r2SCAN run on tetragonal Cu2 O2 Se2 Sr2 Zn1 [I4/mmm] finished: G = 38.5 GPa, Young's modulus E = 99.7 GPa, Poisson's ratio ν = 0.30, density = 6.12 g/cm3, bulk modulus of elasticity = 77.4 GPa, universal elastic anisotropy (A_U) = 0.54
r2SCAN run on monoclinic strontium tin oxide (Sr6Sn2O) [P2_1/c] finished: hole effective mass at 3 degrees from the direction perpendicular to the bc plane = 2.7 m_e, hole mass 3° off the c-axis = 2.8 m_e, hole effective mass along the b axis = 2.9 m_e